Calculated properties

| Formula | Method | n | Birefringence δ |
|---|---|---|---|
| wurtzite-derived Mg2PN3 | r2SCAN, of the electrons alone | 1.993 | 0.028 |